Task: estimate the MACE-MPA-0 (machine-learned potential) result for Al3As2GaIn2P4 in Cm.
Answer: E_f -0.42 eV atom⁻¹

Task: estimate the PBEsol result for a neutral nickel vacancy (V_Ni) in Hf2Ni4Si4Zr in C2/m (33 atoms/cell).
Answer: D(E) averaged from about 0.4 eV below to about 0.4 eV above E_F 0.400 states/eV per atom

Q: What does r2SCAN give for gallium on the indium site (Ga_In) in CInZr3 in Cmcm (substitution level 1/6)?
A: The substitution energy is -0.34 eV.

Task: estimate the HSE06 result for a (110)-oriented surface of C4CaO4 in I41/amd (d_slab = 7.3 Å).
Answer: electron affinity χ 2.96 eV

Task: estimate the WC result for Hf5Ru2Ti3 in P1 (remark: doubtful: it includes the strain energy of another functional's geometry).
Answer: E_f -0.27 eV atom⁻¹

Q: What does r2SCAN give for a neutral silicon vacancy (V_Si) in CaNbO7Si2 in C2 (33 atoms/cell)?
A: The avg. 1NN radial relaxation around the defect (+ outward, − inward) is 0.324 Å and the largest atomic shift in the host crystal is 0.638 Å.

Task: estimate the r2SCAN result for a (100)-oriented surface of AuPd4Sc in Cmmm (d_slab = 4.0 Å).
Answer: E_surf 1.65 J/m²

Q: What does PBEsol give for Hf substituting for Y in MgYRh in P31m (1 in 9)?
A: The D(E) averaged from about 0.4 eV below to about 0.4 eV above E_F is 0.575 states/eV per atom.

Task: estimate the LDA result for the (100) surface of HfNiGe2 in Pmn21 (3.9 Å film) (remark: doubtful: it includes the strain energy of another functional's geometry).
Answer: E_surf 1.47 J/m²

Q: What does HSE06 give for a (010)-oriented surface of BaO6V2 in C2/m (d_slab = 3.7 Å) (remark: doubtful: it includes the strain energy of another functional's geometry)?
A: The E_surf is 0.24 J/m².

Task: estimate the HSE06 result for Br5Cs2Li2Na in C2/m.
Answer: crystal density 3.509 g/cm³, mean NN distance 2.803 Å, lattice parameter along the a axis 15.81 Å, cell parameter along the b axis 4.470 Å, c-axis length 10.44 Å and cell angle beta (conventional cell) 115.7 °

Task: estimate the HSE06 result for Rh2RuZr3 in P4/mmm.
Answer: D(E) averaged from about 0.4 eV below to about 0.4 eV above E_F 0.618 states/eV per atom